Calculated properties

Calculations on Ti2Mo2C3N (space group R-3m, No. 166) (with the lattice vectors of Ti2Cr2C3N) with vdW-DF2 yield a D(E) averaged from about 0.2 eV below to about 0.2 eV above EF of 0.326 states/eV per atom.